DFT results

| Compound | Symmetry | Theory | Result |
|---|---|---|---|
| tetragonal Ca$_2$MnTiO$_6$ | I4/m | r2SCAN+U | shortest Mn–O distance 1.89 angstrom; shortest Ti–O distance 1.94 angstrom; shortest Ca–O distance 2.42 angstrom |
| trigonal BaSrAl$_4$O$_8$ | P$\bar{3}$1m | r²SCAN | energy above the convex hull 10 meV/atom; cohesive energy 6.25 eV/atom; density ρ 4.03 g/cm^3 |
| monoclinic Hf$_3$Cu$_2$Ga$_4$ | Cm | r²SCAN | Hf 5d projected DOS at the Fermi level (states/eV per Hf atom) 0.83; Cu 3d projected DOS at the Fermi level (states/eV per Cu atom) 0.14; Ga 4s projected DOS at the Fermi level (states/eV per Ga atom) 0.016; Ga 4p projected DOS at the Fermi level (states/eV per Ga atom) 0.18 |
| monoclinic Cs$_4$MoF$_7$ | C2/m | r2SCAN+U | net magnetic moment μ 0.00 μB per atom |